First-principles data

Compound & Case & Theory & Remark & TS energy shift, covered minus clean surface, gas-referenced [eV] \\
\hline
reaction CH$_3$OH* → CH$_2$OH* + H* on Ir(211) precovered with 1.6 hfac per nm² & 1.82 nm² cell, hfac: hexafluoroacetylacetonate & RPBE//rev-vdW-DF2 & the clean surface's cell may differ in width & -0.45 \\